## FeCr2O4 (space group Fd-3m)
revPBE results
spin magnetic moment of Fe: 3.15 μ_B
spin magnetic moment of Cr: 2.43 μ_B